Computed values

r2SCAN + T-matrix and Boltzmann transport run on 3C-silicon carbide (F-43m), S_C, N_defect = 1e20 cm^-3, charge state +2, free-carrier scattering omitted (remark: this method missed its lab check on dopants that give free carriers; the defect's scattering is probably a little low; may not be converged in the phonon mesh) finished: reduction in lattice thermal conductivity at 300 K = 37 %, 1/κ_defective − 1/κ_pristine at 300 K = 1.2 m K/kW